Simulation summary

formula & symmetry & case & functional & remark & result \\
\hline
rhombohedral ordered CoSe0.75S1.25 & R3 & - & SevenNet-0 (machine-learned potential) & - & energy of formation -0.30 eV/atom \\
MnRuBi3P & Pm & - & r²SCAN & not the ground state & volume 23.5 Å³/atom \\
CsICl6 & R-3m & (11-20) surface, 15.0 Å film & HSEsol & - & ionization energy 7.73 eV \\
monoclinic Zn2Sn2As3Sb & C2 & - & PBEsol+D3 & - & calculated gap between filled and empty levels 0.087 eV \\